We ran GGA-PBEsol on interstitial B at the (211) twin boundary in C11b WSi2 (one solute atom per 0.85 nm²) (remark: not checked against measurements) and found that its segregation energy for the energetically preferred site, interstitial solute in bulk WSi2 as reference (negative = stable segregation) is -1.55 eV.

When an In atom (bonded to 5 O and 1 H; to 5 O without the defect; 2.07 Å from the defect) at an O vacancy holding one H (charge -1; as H on metal; the missing O was bonded to 3 In and 1 Zn; nearest metals In at 1.6 Å, In at 2.0 Å, Zn at 2.1 Å, In at 2.7 Å and In at 3.4 Å) in amorphous In-Ga-Zn oxide (In:Ga:Zn = 5:1:3) is calculated with r²SCAN (remark: such values missed their lab check, which had only other elements; a learned potential made the glass; it may ionize in a larger cell; metals trap two of the electrons, and in HSE06 such forms are almost never as stable as charge +1), the C_Q (e²qQ/h) of ¹¹⁵In is -132 MHz and the quadrupolar asymmetry parameter ηQ is 0.61.

When the reaction 5 Ti(CH3)2Cp2(g) + 13 Si2H6(g) → Ti5Si3(s) + 10 cyclo[CH(SiH3)CHCHCHCH](g) + 5 C2H4(g) + 3 H2(g) + 13 SiH4(g) is calculated with CCSD(T) with measured sublimation enthalpies and rev-vdW-DF2's formation energy of the solid, the ΔH_rxn(298 K) is 5.20 eV.

When a single interstitial La atom in a-Na2Si2O5 (mean of per-cell minimum-energy sites) is calculated with r²SCAN (remark: not checked against measurements; a learned potential made the glass; a charge between them is left out, as it didn't stay on the guest), the (+3/+1) transition level above the valence band is 2.98 eV.